DFT results

ordered SrHf0.5Ti0.5O3 [I4/m, #87] was studied in WC (remark: doubtful: it includes the strain energy of another functional's geometry), where its heat of formation equals -3.32 eV per atom.

Within r²SCAN+rVV10, Hf2TiO6 [P-3m1] (on the lattice of Hf2ZrO6) is found to have a reciprocal of the direction-averaged inverse hole effective mass of 0.700 m_e.

Within MACE-MPA-0 (machine-learned potential), Fe2Pb [P63/mmc, #194] is found to have a heat of formation of 0.58 eV per atom.

Within LDA, ordered Cs0.5K0.5Cl [R-3m, #166] (at a pressure of 4 GPa) is found to have an average volume per atom of 28.5 Å³/atom.

SbCoS3 [P4mm, #99] (at a pressure of 2.5 GPa) was studied in PBEsol, where its electronic DOS in a window of about ±0.2 eV centered on the Fermi energy equals 0.725 states/eV per atom.

ordered Cd0.5Mg0.5S [R3m, #160] was studied in SevenNet-0 (machine-learned potential), where its average volume per atom equals 24.6 Å³/atom.

Na6Se2O8FCl [Fm-3m, #225] (in the unit cell of Na6S2O8FCl) was studied in PBE+D4 (remark: doubtful), where its reciprocal of the direction-averaged inverse hole effective mass equals 4.956 m_e.

Al8O8TeSe3 [C2/m, #12] (at a pressure of 5 GPa) was studied in PBE (remark: doubtful), where its electronic DOS in a window of about ±0.4 eV centered on the Fermi energy equals 0.050 states/eV per atom.

Within PBE+D3(BJ), WMoS4 [P-6m2] (+3.6% shear strain between [1-100] and [0001]) is found to have a reciprocal of the direction-averaged inverse hole effective mass of 0.673 m_e, an energy relative to the unstrained structure of 1.454 meV/atom and a shearing stress of 0.705 GPa.

Ge5Si7 [P3m1] was studied in PBEsol, where its calculated bandgap equals 0.24 eV.

YGa3 [Pm-3m, #221] was studied in PET-OMat-S (machine-learned potential), where its average volume per atom equals 19.8 Å³/atom.

Within LDA, AuInNI [R3m] (on the lattice of AuGaNI) (remark: doubtful: it relaxed to a cell whose proportions differ from the given one's by over 8%) is found to have an electronic DOS in a window of about ±0.2 eV centered on the Fermi energy of 0.795 states/eV per atom and a Fermi velocity averaged over the Fermi surface of 4.205 10⁵ m/s.